Calculated properties

With RPBE, we obtain for Br migration in bulk Rh (remark: the same calculation in r2SCAN missed its lab check) an energy of Br in the substitutional position above its ground-state configuration there of 0.00 eV and an energy of substitutional Br paired with an Rh-site vacancy, relative to the lowest-energy Br state there of 0.72 eV.